tetragonal CsO2 (I4/mmm)
functional: HSE06
theoretical band gap: 0.0 eV

LaCoH₆ (R3̄m)
functional: rMGGAC
theoretical band gap: 2.2 eV